Simulation summary

interstitial Ti near the interface of SiO2 on Si(001) (model 2), 1.0 Å into the Si from interface 1, bonded to 3 O + 1 Si at charge +2, bonded to 3 O + 1 Si at charge -1; TASK (remark: one site in one model; shallow levels aren't counted); q(EF = E_VBM), Si: 1 e; thermodynamically stable charge state for EF at the Si CBM: 0.00 e
SiCl4* → SiCl3* + Cl* on the Si-terminated C54 TiSi2(111) surface with 10.3 Cl/nm² preadsorbed, surface cell area 1.36 nm²; harmonic transition-state theory on RPBE//rev-vdW-DF2 (remark: the surface itself rearranges; the layer rearranges into a lower form than its reference; an adsorbed state may be short-lived; the layer has a lower arrangement that the search missed; the barrier may be too high, as the path starts above the reactants' lowest state; counts from the reactant's rearranged layer; the top may be too high, as its layer is in a higher form than the reactant's; may include a further rebuilding of the surface; the barrier may be too low, as DFT didn't follow the whole path; may be too fast, as any rise to the separated fragments isn't counted; the reactant is unbound in this method, so this means little); log₁₀ of the forward rate constant kf (s⁻¹) at 200 °C: -15.3; log₁₀ of the forward rate constant kf (s⁻¹) at 300 °C: -10.4; log₁₀ of the forward rate constant kf (s⁻¹) at 400 °C: -6.9
SiO2(101) (α-cristobalite, 4.9 single silanols/nm²), band of the bend of CH bonded to two C and Ru (the 2nd highest in wavenumber of 6 such; one mode per cell) at the reacting site before the step O-Ru(C5H5)(CO)2* + H2O → O-Ru(OH)(CO)2* + CpH (earlier: RuCpEt(CO)2 binds at O-H and loses Et as C2H6), cell area 1.6 nm²; GGA-PBEsol (remark: such values missed their lab check in r2SCAN+rVV10); harm. freq.: 1225 cm⁻¹
hexagonal vanadium nitride in P-6m2, no. 187, fluorine hopping between interstitial positions, path involves N kick-out, forming F_N; PBEsol on rescaled r2SCAN geometries (remark: not checked against measurements; a lower path may have been missed); migration energy for three-dimensional diffusion excluding zero-point energy: 3.82 eV; 3D diffusion barrier with r2SCAN zero-point correction: 3.77 eV